First-principles data

Crystal, System, Functional, Remark, "Core-level Si 2p3/2 binding energy (from the vacuum level of the adsorbate-free surface, calibrated to one measured line) [eV]", Core-level Si 2p3/2 binding-energy shift (relative to the substrate's own line) [eV]
"clean Si(111) 2×2, adatom/rest-atom reconstructed", "surface Si atom (bonded to 2 Si, and to 2 O of the adsorbate; 0.4 Å above the adsorbate-free surface's top heavy atom) beside reacted acetylacetone (enol) (split into C5H7O2 (on Si) and H (on Si)), surface coverage 0.65 nm⁻²", HSE06 ΔSCF on r2SCAN+rVV10 geometries, the real surface's full reconstruction is left out; other products may be lower, 106.32, 2.22
bare (0001)-oriented β-Si3N4 surface, "surface Si atom (bonded to 3 N, and to O of the adsorbate; 0.3 Å below the adsorbate-free surface's top heavy atom; Si-N 1.61 to 1.80 Å, Si-adsorbate O 1.71 Å) beside intact adsorbed CoCp(CO)2, surface coverage 0.67 nm⁻²", PBEsol ΔSCF on r2SCAN+rVV10 geometries, "its lab check passed, but had no case like this; the surface is metastable, as it has a lower form", 106.71, -0.01